RPBE//rev-vdW-DF2 predicts that the dissociation step *Al(CH3)I → *AlI + *CH3 on the (110) facet of Mo (remark: an adsorbate has partly split; a pose with a barely broken bond is lower; no saddle, as the path falls straight to the products) has a barrier along the proposed path, relative to the adsorbed reactant of 1.15 eV.

RPBE//rev-vdW-DF2 predicts that the loss of one O atom from adsorbed O3 to the Ir(111) surface, leaving O2* and O* (remark: it probably has a faster way to split; no saddle, as the path falls straight to the products) has a barrier along the proposed path, relative to the adsorbed reactant of 0.04 eV and a maximum energy along the proposed reaction path, relative to the gas-phase reactant of -1.70 eV.